Simulation summary

MgSc$_3$S (Pm$\bar{3}$m) by DFT-r2SCAN => a-axis lattice constant 4.871 angstrom
SrInAlTe$_4$ (P4/nbm), (100)-oriented surface, 12.4 Å film by DFT-PBEsol => specific surface energy 0.23 J/m^2
Ni$_5$SnSe$_2$ (I4/mmm), nanosheet, 1 layer by DFT-HSE06 => density of states N(E) averaged over approximately E$_F$ ± 0.2 eV 0.403 states/eV per atom
ordered Ga$_{0.4}$Al$_{0.6}$N (Imm2) by MS-B86bl (remark: doubtful) => hole eff. mass (directional harmonic avg.) 0.871 m_0
YSc$_2$N (R$\bar{3}$m), (11$\bar{2}$0)-oriented surface, 6.5 Å film by r2SCAN+D3(BJ)+SOC => work function φ 3.11 eV
Sn4Ge3 (P1), neutral Ge vacancy (site 6 of 6), 28-atom cell by DFT (LDA) => density of states N(E) averaged over approximately E$_F$ ± 0.4 eV 0.276 states/eV per atom
Fe$_3$NiGa$_{12}$ (Amm2) by DFT-HSE06 (remark: doubtful: it includes the strain energy of another functional's geometry) => E$_{mix}$ (ref. NiGa$_3$ and FeGa$_3$, both P42/mnm) -30.03 meV per atom
Ti6MoCu (I4/mmm) by MACE-MPA-0 (machine-learned potential) => bulk elastic modulus 130 GPa
Ca2MnSbO6 (C2/m), neutral Mn-on-Ca antisite, 40-atom cell by DFT-HSE06 (remark: not the ground state) => theoretical largest energy gap near the Fermi level 2.551 eV, theoretical E$_{LUMO}$ − E$_{HOMO}$ 2.551 eV, total spin moment per cell 21 μ_B, largest atomic spin magnetic moment 4.422 μ_B
V$_4$MoRh$_5$ (P4/mmm) by DFT-r2SCAN => formation energy from the elements -0.36 eV per atom
P$_2$S$_3$ (Pmn2$_1$), nanosheet, 1 layer by rVV10 => m$_e$* 1.08 m_0
Ta$_5$Ru (C2/m), (110)-oriented surface, 9.2 Å film by SCAN+rVV10 => density of states N(E) averaged over approximately E$_F$ ± 0.2 eV 0.776 states/eV per atom